Relaxed structures from a DFT study of cleavage through a sheet of interstitial N in the (111) plane of Al (Fm-3m); 3.63 N per nm² or 1 per 4 primitive cells of the plane, neutral cell, cut between atomic planes 2.30 Å apart

They can include metastable forms, forms that only their symmetry keeps from distorting, and reference structures, such as a clean host or a free molecule. Many lattices were held, and may come from another functional. Learned potentials proposed many of the starting structures, and made any amorphous part.

A slab (28 Al and 1 N atoms), relaxed in r2SCAN with the first 4 atoms held:
29
Lattice="5.6401 0 0 2.82 4.8844 0 0 0 26.3" pbc="T T F"
Al 1.408 0.813 13.158
Al 4.228 0.813 13.158
Al 2.818 3.255 13.158
Al 5.638 3.255 13.158
Al 1.408 0.813 6.184
Al 4.228 0.816 6.173
Al 2.82 3.254 6.173
Al 5.635 3.254 6.173
Al 2.821 1.629 8.51
Al 5.635 1.629 8.51
Al 4.228 4.066 8.51
Al 7.048 4.069 8.508
Al 0.001 0.001 10.825
Al 2.815 0.001 10.825
Al 1.408 2.437 10.825
Al 4.228 2.441 10.82
Al 2.815 1.626 15.463
Al 5.64 1.626 15.463
Al 4.228 4.072 15.463
Al 7.048 4.069 15.458
Al 4.228 2.441 17.764
Al 7.048 2.507 17.787
Al 5.695 4.85 17.787
Al 8.401 4.85 17.787
N 1.408 0.813 18.558
Al 4.228 0.819 20.271
Al 2.823 3.252 20.271
Al 5.633 3.252 20.271
Al 1.408 0.813 20.434
